Calculated properties

ZnRh2SiS6 (Imma, no. 74) / r2SCAN+rVV10 / energy of formation: -0.75 eV/atom
Co6Be7Al3 (P4/mmm) / r2SCAN / energy of formation: -0.29 eV/atom